Computed values

Fe$_{7}$Co$_{3}$Al$_{10}$(110) surface (P4/mmm, #123) by r²SCAN => work function 4.6 eV
Nb$_{6}$NiCu(312) surface (Pm$\bar{3}$, #200) by r²SCAN => work function 3.8 eV
MnRhGe(10$\bar{1}$2) surface (P6$_{3}$/mmc, #194) by r²SCAN => work function 4.4 eV
HfFe2Si2 (Pbcm), (100) surface by r²SCAN => work function 5.2 eV
Sc2RhSb (Fm-3m), (110) surface by r²SCAN => work function 3.9 eV
Co2BeGe (P-6m2), (11-20) surface by r²SCAN => work function 4.5 eV
YFe2Ge2 (I4/mmm), (102) surface by r²SCAN => work function 3.8 eV
Ni4Pd (I4/mmm), (107) surface by r2SCAN+rVV10 => work function 4.8 eV
Cr$_{3}$TeSe$_{2}$(010) surface (Cmcm, #63) by r2SCAN+rVV10 => work function 4.8 eV
MnPd$_{2}$(01$\bar{1}$1) surface (P$\bar{3}$m1, #164) by r²SCAN => work function 4.7 eV
KBa$_{2}$RuNb$_{2}$O$_{9}$(10$\bar{1}$0) surface (P6$_{3}$/mmc, #194) by r²SCAN => work function 3.5 eV
NbV$_{3}$Cr$_{4}$Al$_{4}$(10$\bar{1}$0) surface (P$\bar{3}$m1, #164) by r²SCAN => work function 4.4 eV
Mn3N (P6322), (11-22) surface by r²SCAN => work function 3.7 eV
Ti$_{4}$Al$_{2}$N(01$\bar{1}$1) surface (P$\bar{3}$m1, #164) by r²SCAN => work function 4.0 eV
NiTi$_{7}$N$_{8}$(102) surface (P2$_{1}$/m, #11) by r²SCAN => work function 3.3 eV
NaZnBi(301) surface (Pnma, #62) by r2SCAN+rVV10 => work function 3.2 eV
Sm$_{5}$Fe$_{2}$Ga(001) surface (I4/mcm, #140) by r²SCAN => work function 3.5 eV
FeSi2P3 (Imm2), (010) surface by GGA-PBEsol => work function 5.3 eV
HfN (hafnium mononitride) (P6$_{3}$/mmc, #194), (10$\bar{1}$2) surface by r²SCAN => work function 3.6 eV; vs experiment: HfN (Fm-3m): work function 3.7 eV
MnPd$_{2}$Zn(012) surface (Pmma, #51) by r²SCAN => work function 4.6 eV
ZrFe$_{3}$Co$_{8}$Al$_{4}$(101) surface (I4/mmm, #139) by r²SCAN => work function 3.9 eV
Mn$_{4}$IrGa(211) surface (P2$_{1}$/m, #11) by r²SCAN => work function 4.5 eV
Fe5Si2B (I4/mcm), (100) surface by r²SCAN => work function 4.6 eV
NbV$_{3}$Mn$_{6}$(101) surface (P4/mmm, #123) by r²SCAN => work function 3.7 eV